First-principles data

Compound	System	Functional	Remark	Potential energy relative to the slab at rest and the projectile at infinity [eV]
Si3N4 (amorphous, with F and NH, rearranged)	one impact of a neutral 50 eV Ar atom, impact at θi = 30°, aimed 1.59 Å off H lying 1.0 Å below the top and 1.66 Å off N lying 1.8 Å below the top, slab held at 0 K, at the moment of strongest force on the projectile	r²SCAN+rVV10 on r²SCAN geometries	not checked against measurements; one trajectory, not a mean; a learned potential made the glass	21.72
a-SiO2 with an areal Si-CH3 density of 4.1 per nm²	one impact of a neutral 25 eV Ar atom, 0° incidence, aimed 0.1 Å from the midpoint of the widest opening between the uppermost atoms, line of flight 1.83 Å from an O atom lying 1.7 Å beneath the top and 1.53 Å from another O atom lying 2.5 Å beneath the top, T_slab = 0 K, at the force maximum on the projectile	PBEsol on r²SCAN geometries	not checked against measurements; one trajectory, not a mean; a learned potential made the glass	11.24
Si(100)-(2×1):Cl with one Cl per dimer Si atom	one impact of a neutral 5 eV H atom, polar angle 0°, aim 0.1 Å from highest Si, trajectory clearing Cl at 1.9 Å above the top by 0.75 Å and Si at the top by 0.10 Å, T_slab = 0 K, at F_max on the projectile	PBEsol on r²SCAN geometries	not checked against measurements; one trajectory, not a mean	3.56
bare amorphous Al2O3	one impact of a neutral 25 eV H atom, incident along the normal, aimed at a point 0.1 Å from the highest Al atom, on a line that passes 0.10 Å from Al 0.5 Å below the top and 1.69 Å from O at the top, slab at 0 K, at the moment of the greatest force on the projectile	PBEsol on r²SCAN geometries	not checked against measurements; one trajectory, not a mean; a learned potential made the glass	23.62